Computed values

clean GaN(10-10), ordered monolayer of the phosphonic acid C6H2F5O3P (R-PO(OH)2 → RPO3H* + H*, R = pentafluorophenyl, H* on a surface anion), 3.04 molecules per nm², 1 per cell; optB88-vdW on rev-vdW-DF2 geometries (remark: this kind of calculation missed its lab check; such changes were mostly too negative; protons moved, so the layer isn't quite the equation's product); surface-dipole contribution to the work function change on coating (vacuum-level step, no band bending): 1.98 eV